Q: What does rev-vdW-DF2 give for ordered Sn$_{1.5}$Ge$_{2.5}$C (Imm2, #44)?
A: The bulk modulus B is 64 GPa.